- CoMn₃Ta₂ in R-3m: r2SCAN meta-GGA unscreened free-carrier plasma energy ħω_p 3.34 eV, lowest unscreened intraband plasma energy over electric-field directions 3.15 eV, ħω of the lowest plasmon 20.38 eV, plasmonic FOM (−Re ε/Im ε) at 633 nm 0.00, α_s (opaque sample) 40 %, luminous transmittance T_lum for a 10 nm thin film 16 %
- Np₃CeNa₄S₈ in R-3m: r2SCAN meta-GGA saturation magnetisation μ_0M_s 0.39 T
- VAgTeO₆ in P-31c: r2SCAN shifted to the HSE06 gap computed absorption onset energy minus bandgap 0.28 eV, direct absorption edge (α = 10 μm⁻¹) 2.06 eV, direct optical absorption coefficient α at λ = 589 nm 14 per μm, ideal PCE at 0.5 μm absorber thickness (direct transitions only) 24.2 %
- InZn₃Ca₂ in Cm: r2SCAN meta-GGA bare plasma frequency ω_pl 4.23 eV, Fermi velocity v_F (rms) 6.12 ×10⁵ m/s, λ × ρ_0 18.4 ×10⁻¹⁶ Ω m², minimum plasma frequency 3.35 eV, maximum plasma energy ħω_p 4.79 eV, ρλ product along the best axis 14.6 ×10⁻¹⁶ Ω m²
- Y5Ir4Pd in P4/mmm: r2SCAN meta-GGA hyperbolic window width 0.00 eV, mean interband ε″ (800–2500 nm) 46
- Ni2AuIn in Fm-3m: HSE06 hybrid DFT computed E_gap 0.00 eV
- ZnCu₂Zr₃ in P4/mmm: r2SCAN meta-GGA saturation magnetisation μ_0M_s 0.15 T, electron spin polarisation at ε_F -3 %
- RbPbYCl6 in P-31c: r2SCAN+rVV10 3p-projected electron count per Cl site in the occupied bands 5.5, occupied Cl 3p band center relative to the valence band maximum -1.54 eV
- filled skutterudite Fe₄NdP₁₂: r2SCAN meta-GGA minimum iron–phosphorus bond distance d_min 2.24 Å, minimum neodymium–phosphorus bond distance d_min 2.99 Å
- Ga₂Pt₂La in I4/mmm: r2SCAN meta-GGA N(E_F) including spin-orbit coupling 0.65 per eV per atom
- AlAu₃Y₂ in Fmmm: r2SCAN meta-GGA bare plasma frequency ω_pl 4.47 eV, Fermi velocity v_F (rms) 5.03 ×10⁵ m/s, λ × ρ_0 13.7 ×10⁻¹⁶ Ω m², minimum plasma frequency 4.24 eV, maximum plasma energy ħω_p 4.81 eV, ρλ product along the best axis 11.5 ×10⁻¹⁶ Ω m²
- Ba₂NO₆H₃ in P-62m: HSE06 hybrid DFT computed direct band gap 4.57 eV, computed band gap with SOC 4.54 eV
- Zr₄CaS₈ in R-3m: HSE06 hybrid DFT computed E_gap 0.00 eV
- La₈As₄P₃S in R-3m: r2SCAN+rVV10 ΔH_f -1.93 eV atom⁻¹
- Fe₄MnSc in F-43m: r2SCAN meta-GGA ΔH_f -0.01 eV atom⁻¹
- SnPdAs in F-43m: r2SCAN meta-GGA minimum palladium–arsenic bond distance d_min 2.73 Å, minimum palladium–tin bond distance d_min 2.73 Å
- BaB2Te2S6 in P-1: r2SCAN+rVV10 minimum boron–sulfur bond distance d_min 1.76 Å, minimum tellurium–sulfur bond distance d_min 2.43 Å, minimum barium–sulfur bond distance d_min 3.17 Å
- Pd₅NiMg₆ in Cmmm: r2SCAN meta-GGA ΔH_f -0.61 eV atom⁻¹
- BiAcBaO₄ in Imma: r2SCAN meta-GGA average volume per atom 20.9 Å3/atom
- Ru₆VNb₅ in Immm: r2SCAN meta-GGA Im ε_inter at ħω = 0.5 eV 63, Im ε_inter at ħω = 0.75 eV 38, Im ε_inter at ħω = 1 eV 49, Im ε_inter at ħω = 1.25 eV 47, Im ε_inter at ħω = 1.5 eV 41, Im ε_inter at ħω = 2 eV 39
- ZrRa₂Se₄ in I4/mmm: r2SCAN+rVV10 m_h (∥ ab) 1.1 mₑ, hole effective mass along [001] 0.71 mₑ
- C₇H₁₁N₃O₂S in P-1: r2SCAN+rVV10 bulk modulus K 16 GPa
- W₃Ta₂Ti in P4/mmm: r2SCAN meta-GGA electric field gradient V_zz at Ti 0.39 ×10²¹ V/m², asymmetry parameter of the electric field gradient at Ti 0.00, magnitude of C_Q(Ti) 2.31 MHz, highest zero-field quadrupole resonance frequency of the Ti nuclei 0.495 MHz, electric field gradient V_zz at Ta -1.02 ×10²¹ V/m², asymmetry parameter of the electric field gradient at Ta 0.00
- AcBaAsTe in R3m: r2SCAN+rVV10 shifted to the HSE06 gap computed absorption onset energy minus bandgap 0.21 eV, direct absorption edge (α = 10 μm⁻¹) 1.95 eV, direct optical absorption coefficient α at λ = 589 nm 12 per μm, ideal PCE at 0.5 μm absorber thickness (direct transitions only) 25.1 %
- In₃YBr₆ in P2₁/c: r2SCAN+rVV10 avg. Bader vol. (Y) 14.7 Å3, avg. Bader vol. (In) 30.8 Å3, avg. Bader vol. (Br) 38.6 Å3
- BiFeO3 in P4mm: HSE06 hybrid DFT computed direct band gap 3.21 eV, computed band gap with SOC 2.47 eV
- Pb₆Rh₃Ba in Cmcm: r2SCAN meta-GGA electric field gradient V_zz at Ba -2.69 ×10²¹ V/m², asymmetry parameter of the electric field gradient at Ba 0.54, magnitude of C_Q(Ba) 15.3 MHz, highest zero-field quadrupole resonance frequency of the Ba nuclei 8.02 MHz
- Bi₃GdO₄Br₄ in P4mm: r2SCAN+rVV10 avg. Bader vol. (Gd) 15.7 Å3, avg. Bader vol. (Bi) 18.6 Å3, avg. Bader vol. (O) 12.1 Å3, avg. Bader vol. (Br) 32.1 Å3
- Ge₂Te₂Se in Cmc2₁: HSE06 hybrid DFT computed E_gap 0.00 eV
- CrMgO₄ in Cmcm: r2SCAN meta-GGA energy spacing of the two uppermost valence bands 0.01 eV
- Tc₂Ho in P6₃/mmc: r2SCAN meta-GGA mean atoms-in-molecules (AIM) charge on Ho 1.43 e, mean atoms-in-molecules (AIM) charge on Tc -0.72 e
- TcHF₆ in P-1: r2SCAN+rVV10 spin splitting between the valence band edges 2.53 eV, E_CBM(opposite spin) − E_CBM 0.85 eV